{"formula": "organosilica glass (SiCOH) with equimolar CH3 and Si (model composition Si22C22O33H66)", "case": "reaction Si-O + H2S → Si-SH + H-O of one molecule with one Si-O bond, one bond selected for low E_TS, r = 1.63 Å, θ(Si–O–Si) = 132°, nearest neighbors of attacked Si: 3 O and 1 C, of leaving O: 2 Si", "xc": "transition-state theory on r2SCAN+rVV10", "remark": "not checked against measurements; the glass is a bond-switching model; rough, as the saddle's unstable mode wasn't resolved; no tunnelling or back reaction", "log10 of the prefactor in s⁻¹ (including the zero-point term, 900 °C)": 11.4}
{"formula": "amorphous Hf2Si2O5N2", "case": "reaction Si-O + HBr → Si-Br + H-O of one molecule with one Si-O bond, at one 1.67 Å bond picked as typical, with the attacked Si bonded to 2 O and 2 N, and the leaving O to 2 Si at an angle of 129° to the bond", "xc": "transition-state theory on r2SCAN+rVV10", "remark": "not checked against measurements; a learned potential made the glass; other bonds change too; the highest of 2 saddles; includes the molecule's move from another atom, where it may react more easily; no tunnelling or back reaction", "log10 of the prefactor in s⁻¹ (including the zero-point term, 25 °C)": 13.2, "log10 of the prefactor in s⁻¹ (including the zero-point term, 400 °C)": 12.7, "log10 of the prefactor in s⁻¹ (including the zero-point term, 900 °C)": 12.6}
{"formula": "amorphous Si-O-C network in which 9% of the atoms are C and none are H (model stoichiometry Si42C10O64)", "case": "reaction Si-C + H2S → Si-SH + H-C of one molecule with one Si-C bond, one 1.97-Å bond, selected as giving a low product energy, whose attacked Si carries 3 O and 1 C and whose leaving C carries 4 Si, set at 100°, 110° and 111° to the bond", "xc": "transition-state theory on r2SCAN+rVV10", "remark": "not checked against measurements; the glass is a bond-switching model; the highest of 2 saddles; no tunnelling or back reaction", "log10 of the prefactor in s⁻¹ (including the zero-point term, 25 °C)": 11.4, "log10 of the rate constant in s⁻¹ (once the molecule is beside the bond, 400 °C)": -6.0, "log10 of the rate per bond in s⁻¹ (in equilibrium with the gas at 1 bar, 400 °C)": -9.6, "log10 of the prefactor in s⁻¹ (including the zero-point term, 400 °C)": 10.9, "log10 of the rate constant in s⁻¹ (once the molecule is beside the bond, 900 °C)": 1.1, "log10 of the rate per bond in s⁻¹ (in equilibrium with the gas at 1 bar, 900 °C)": -3.5}
{"formula": "B- and P-doped silica glass with B:P:Si = 3:2:14 (simulated as Si28B6P4O75)", "case": "reaction Si-O + CH3OH → Si-OCH3 + H-O of one molecule with one Si-O bond, a single typical 1.62 Å bond between the attacked Si (bound to 4 O) and the leaving O (bound to 2 Si, bond angle 143°)", "xc": "transition-state theory on r2SCAN+rVV10", "remark": "not checked against measurements; the glass is a bond-switching model; no tunnelling or back reaction", "log10 of the prefactor in s⁻¹ (including the zero-point term, 25 °C)": 14.1, "log10 of the rate constant in s⁻¹ (once the molecule is beside the bond, 400 °C)": 1.5, "log10 of the rate per bond in s⁻¹ (in equilibrium with the gas at 1 bar, 400 °C)": -8.2, "log10 of the prefactor in s⁻¹ (including the zero-point term, 400 °C)": 13.1, "log10 of the rate constant in s⁻¹ (once the molecule is beside the bond, 900 °C)": 6.1, "log10 of the rate per bond in s⁻¹ (in equilibrium with the gas at 1 bar, 900 °C)": -3.0}
{"formula": "amorphous GeSe2 network", "case": "reaction Ge-Se + NH3 → Ge-NH2 + H-Se of one molecule with one Ge-Se bond, attack on the Ge of an GeSe4 unit at one 2.4 Å bond chosen for a low saddle point, leaving Se shared by 2 Ge with a bridging angle of 79°", "xc": "transition-state theory on r2SCAN+rVV10", "remark": "not checked against measurements; a learned potential made the glass; a higher saddle may lie on the way; no tunnelling or back reaction", "log10 of the prefactor in s⁻¹ (including the zero-point term, 25 °C)": 15.2, "log10 of the rate constant in s⁻¹ (once the molecule is beside the bond, 400 °C)": 8.0, "log10 of the rate per bond in s⁻¹ (in equilibrium with the gas at 1 bar, 400 °C)": 4.0, "log10 of the prefactor in s⁻¹ (including the zero-point term, 400 °C)": 13.9, "log10 of the rate constant in s⁻¹ (once the molecule is beside the bond, 900 °C)": 10.2, "log10 of the rate per bond in s⁻¹ (in equilibrium with the gas at 1 bar, 900 °C)": 5.0}
{"formula": "amorphous TeO2", "case": "reaction Te-O + NH3 → Te-NH2 + H-O of one molecule with one Te-O bond, at one 1.99 Å bond picked as typical, with the attacked Te bonded to 4 O, and the leaving O to 2 Te at an angle of 123° to the bond", "xc": "transition-state theory on r2SCAN+rVV10", "remark": "not checked against measurements; a learned potential made the glass; other bonds change too; includes the molecule's move from another atom, where it may react more easily; the attacked bond doesn't fully break; no tunnelling or back reaction", "log10 of the prefactor in s⁻¹ (including the zero-point term, 25 °C)": 14.9, "log10 of the rate constant in s⁻¹ (once the molecule is beside the bond, 400 °C)": 1.9, "log10 of the prefactor in s⁻¹ (including the zero-point term, 400 °C)": 13.8, "log10 of the rate constant in s⁻¹ (once the molecule is beside the bond, 900 °C)": 6.6, "log10 of the prefactor in s⁻¹ (including the zero-point term, 900 °C)": 13.4}
{"formula": "amorphous SiOCN (hydrogen content 11 at.%, cell composition Si40O40N18C10H14)", "case": "reaction Si-O + HBr → Si-Br + H-O of one molecule with one Si-O bond, single typical site: bond length 1.64 Å, Si under attack with 2 O and 2 C neighbors, departing O with 2 Si neighbors and a bond angle of 120°", "xc": "transition-state theory on r2SCAN+rVV10", "remark": "not checked against measurements; the glass is a bond-switching model; rough, as the saddle's unstable mode wasn't resolved; a higher saddle may lie on the way; no tunnelling or back reaction", "log10 of the prefactor in s⁻¹ (including the zero-point term, 25 °C)": 11.2, "log10 of the rate constant in s⁻¹ (once the molecule is beside the bond, 400 °C)": 3.1, "log10 of the rate per bond in s⁻¹ (in equilibrium with the gas at 1 bar, 400 °C)": -11.6, "log10 of the prefactor in s⁻¹ (including the zero-point term, 400 °C)": 11.8, "log10 of the rate constant in s⁻¹ (once the molecule is beside the bond, 900 °C)": 7.0, "log10 of the rate per bond in s⁻¹ (in equilibrium with the gas at 1 bar, 900 °C)": -4.5}
{"formula": "BSG (Si30B8O72, B:Si = 4:15)", "case": "reaction Si-O + H2 → Si-H + H-O of one molecule with one Si-O bond, a single typical 1.63 Å bond between the attacked Si (bound to 4 O) and the leaving O (bound to 2 Si, bond angle 126°)", "xc": "transition-state theory on r2SCAN+rVV10", "remark": "not checked against measurements; the glass is a bond-switching model; no tunnelling or back reaction", "log10 of the prefactor in s⁻¹ (including the zero-point term, 900 °C)": 10.3}
{"formula": "hydrogenated amorphous silicon, with 10% H (modelled as H12Si108)", "case": "reaction Si-H + HCl → Si-Cl + H2 of one molecule with one Si-H bond, at one 1.5 Å bond picked as typical, with the attacked Si bonded to H at 1.50, Si at 2.38, Si at 2.39 and Si at 2.41 Å, and the leaving H to 1 Si", "xc": "transition-state theory on r2SCAN+rVV10", "remark": "not checked against measurements; a learned potential made the glass; no tunnelling or back reaction", "log10 of the prefactor in s⁻¹ (including the zero-point term, 25 °C)": 13.5, "log10 of the rate constant in s⁻¹ (once the molecule is beside the bond, 400 °C)": 10.2, "log10 of the prefactor in s⁻¹ (including the zero-point term, 400 °C)": 13.4, "log10 of the rate constant in s⁻¹ (once the molecule is beside the bond, 900 °C)": 11.6, "log10 of the prefactor in s⁻¹ (including the zero-point term, 900 °C)": 13.4}
{"formula": "amorphous organosilicate dielectric (SiCOH) with a CH2 bridge fraction of 0.25 (model composition Si32C16O48H32)", "case": "reaction Si-O + H2S → Si-SH + H-O of one molecule with one Si-O bond, at one Si–O–Si linkage of 131°, 1.62 Å breaking bond selected for a low-energy final state, target Si bonded to 4 O, leaving O to 2 Si", "xc": "transition-state theory on r2SCAN+rVV10", "remark": "not checked against measurements; the glass is a bond-switching model; no tunnelling or back reaction", "log10 of the prefactor in s⁻¹ (including the zero-point term, 900 °C)": 11.2}
{"formula": "Si40C44H60 model of a-SiC:H at 42 at% H", "case": "reaction Si-CH3 + HBr → Si-Br + CH4 of one molecule with one Si-CH3 bond, one 1.87 Å Si–C bond chosen for a low transition state, attacked Si bonded to 1 H and 3 C, leaving C bonded to 3 H and 1 Si at 107°, 112° and 114° to the bond", "xc": "transition-state theory on r2SCAN+rVV10", "remark": "not checked against measurements; the glass is a bond-switching model; a higher saddle may lie on the way; no tunnelling or back reaction", "log10 of the prefactor in s⁻¹ (including the zero-point term, 900 °C)": 13.0}
{"formula": "amorphous Si4O5N2", "case": "reaction Si-N + H2 → Si-H + H-N of one molecule with one Si-N bond, at one 1.8 Å bond picked for a low transition state, with the attacked Si bonded to 3 N and 1 O, and the leaving N to 3 Si at angles of 88° and 129° to the bond", "xc": "transition-state theory on r2SCAN+rVV10", "remark": "not checked against measurements; a learned potential made the glass; no tunnelling or back reaction", "log10 of the prefactor in s⁻¹ (including the zero-point term, 25 °C)": 9.5, "log10 of the rate constant in s⁻¹ (once the molecule is beside the bond, 400 °C)": -1.6, "log10 of the rate per bond in s⁻¹ (in equilibrium with the gas at 1 bar, 400 °C)": -4.5, "log10 of the prefactor in s⁻¹ (including the zero-point term, 400 °C)": 9.7, "log10 of the rate constant in s⁻¹ (once the molecule is beside the bond, 900 °C)": 3.1, "log10 of the rate per bond in s⁻¹ (in equilibrium with the gas at 1 bar, 900 °C)": 0.2}
{"formula": "porous organosilicate glass (SiCOH) with a CH3:Si ratio of 2:3 (Si27C18O45H54 model)", "case": "reaction Si-CH3 + HBr → Si-Br + CH4 of one molecule with one Si-CH3 bond, at one 1.84 Å Si–C linkage selected for a low-energy saddle point, target Si bonded to 3 O and 1 C, leaving C to 3 H and 1 Si, with Si–C–X angles of 111°, 111° and 112°", "xc": "transition-state theory on r2SCAN+rVV10", "remark": "not checked against measurements; the glass is a bond-switching model; no tunnelling or back reaction", "log10 of the prefactor in s⁻¹ (including the zero-point term, 25 °C)": 11.6, "log10 of the rate constant in s⁻¹ (once the molecule is beside the bond, 400 °C)": -0.5, "log10 of the rate per bond in s⁻¹ (in equilibrium with the gas at 1 bar, 400 °C)": -4.5, "log10 of the prefactor in s⁻¹ (including the zero-point term, 400 °C)": 12.0, "log10 of the rate constant in s⁻¹ (once the molecule is beside the bond, 900 °C)": 4.9, "log10 of the rate per bond in s⁻¹ (in equilibrium with the gas at 1 bar, 900 °C)": -0.1}
{"formula": "amorphous TiSi2O6 network", "case": "reaction Ti-O + NH3 → Ti-NH2 + H-O of one molecule with one Ti-O bond, attack on the Ti of an TiO4 unit at one 1.82 Å bond chosen for a low saddle point, leaving O shared by 2 Ti with a bridging angle of 131°", "xc": "transition-state theory on r2SCAN+rVV10", "remark": "not checked against measurements; a learned potential made the glass; other bonds change too; a higher saddle may lie on the way; no tunnelling or back reaction", "log10 of the prefactor in s⁻¹ (including the zero-point term, 25 °C)": 15.9, "log10 of the prefactor in s⁻¹ (including the zero-point term, 400 °C)": 14.4, "log10 of the prefactor in s⁻¹ (including the zero-point term, 900 °C)": 14.0}
{"formula": "amorphous GeSe", "case": "reaction Ge-Se + NH3 → Ge-NH2 + H-Se of one molecule with one Ge-Se bond, at one 2.5 Å bond picked for a low transition state, with the attacked Ge bonded to 2 Se, and the leaving Se to 2 Ge at an angle of 93° to the bond", "xc": "transition-state theory on r2SCAN+rVV10", "remark": "not checked against measurements; a learned potential made the glass; the attacked bond doesn't fully break; no tunnelling or back reaction", "log10 of the prefactor in s⁻¹ (including the zero-point term, 900 °C)": 13.9}
{"formula": "glassy SiO2 of low density", "case": "reaction Si-O + NH3 → Si-NH2 + H-O of one molecule with one Si-O bond, a single typical 1.61 Å bond between the attacked Si (bound to 4 O) and the leaving O (bound to 2 Si, bond angle 146°)", "xc": "transition-state theory on r2SCAN+rVV10", "remark": "not checked against measurements; the glass is a bond-switching model; rough, as the saddle's unstable mode wasn't resolved; the starting state may be no true minimum; no tunnelling or back reaction", "log10 of the prefactor in s⁻¹ (including the zero-point term, 25 °C)": 10.7, "log10 of the rate constant in s⁻¹ (once the molecule is beside the bond, 400 °C)": -5.5, "log10 of the prefactor in s⁻¹ (including the zero-point term, 400 °C)": 10.2, "log10 of the rate constant in s⁻¹ (once the molecule is beside the bond, 900 °C)": 1.0, "log10 of the prefactor in s⁻¹ (including the zero-point term, 900 °C)": 10.0}
{"formula": "Si-rich a-SiN:H with 13 at.% H (Si52N56H16 model)", "case": "reaction Si-N + HCl → Si-Cl + H-N of one molecule with one Si-N bond, bond selected as typical, Si–N distance 1.71 Å, first shell of 4 N for the attacked Si and 3 Si for the leaving N, Si–N–Si angles involving the bond 105°, 117°", "xc": "transition-state theory on r2SCAN+rVV10", "remark": "not checked against measurements; the glass is a bond-switching model; the attacked bond doesn't fully break; no tunnelling or back reaction", "log10 of the prefactor in s⁻¹ (including the zero-point term, 900 °C)": 12.5}
{"formula": "SiO2 (amorphous, Si:OH = 6:1, model formula Si36O75H6)", "case": "reaction Si-O + HBr → Si-Br + H-O of one molecule with one Si-O bond, attack on the Si of an SiO4 unit at one 1.63 Å bond chosen for a low saddle point, leaving O shared by 2 Si with a bridging angle of 136°", "xc": "transition-state theory on r2SCAN+rVV10", "remark": "not checked against measurements; the glass is a bond-switching model; rough, as the saddle's unstable mode wasn't resolved; no tunnelling or back reaction", "log10 of the prefactor in s⁻¹ (including the zero-point term, 900 °C)": 11.8}